[DFT-r2SCAN] La3Pt8Ni [R-3m, no. 166], substitutional Y impurity at the La site (20-fold site), 1 in 12: substitution energy = 0.54 eV
[PET-OMat-S (machine-learned potential)] Hf5Ru4Co [P4/mmm, no. 123] (remark: without LO-TO splitting): highest zone-center phonon frequency = 208 cm⁻¹
[DFT (LDA)] Cd2MgZn5Te8 [Cm, no. 8]: computed band gap = 0.82 eV
[DFT (LDA)] BiTe2Br4 [P-1, no. 2], substitutional Sb impurity at the Te site (site 2 of 2), 1 in 8 (remark: doubtful: it includes the strain energy of another functional's geometry): substitution energy = 0.41 eV
[DFT-r2SCAN] PdAu12Ag3 [P4/mmm, no. 123], neutral interstitial H, 32-atom cell: largest shift of a host atom = 0.070 Å
[DFT-PBEsol] Hf2MnB2 [P4/mbm], (101) surface, 4.4 Å film: density of states within about 0.2 eV of the Fermi level = 0.606 states/eV per atom
[DFT-HSE06] Al5P3Sb2 [Imm2]: formation energy = -0.50 eV per atom
[DFT-PBEsol] Li9Si2Ge [Immm]: volume = 14.6 Å³ per atom